According to RPBE, H(i) migration in Al (Fm-3m) (path: the lowest for long-range travel) (remark: a rival form or path lies close; the same calculation in PBEsol missed its lab check) has a lowest principal component of the activation elastic dipole tensor, transition state minus the orientation average of the ground state (positive if the crystal expands) of -0.5 eV, an intermediate principal component of the activation elastic dipole, saddle point minus orientation-averaged ground state (positive if it expands the crystal) of 0.4 eV and a maximum eigenvalue of the elastic dipole difference P_saddle − ⟨P_gs⟩, with ⟨ ⟩ the average over orientations (positive = expansive) of 0.4 eV.

According to r²SCAN+rVV10, one HF molecule in OSG (SiCOH) with one methyl group per three Si atoms (modeled as Si30C10O55H30) (at one supercell's bottleneck, with a closest H–O contact of 2.21 Å and its centre 1.54 Å from the nearest atom of the empty host) (remark: not checked against measurements; the glass is a bond-switching model) has an E_a for permeation (highest transition state on the easiest route through the glass vs. the free gas) of -0.08 eV, an E_TS − E_min for diffusion (TS: highest point of the easiest path through the glass, min: lowest-energy site) of 0.43 eV and a zero-point energy correction to the permeation barrier of 0.05 eV.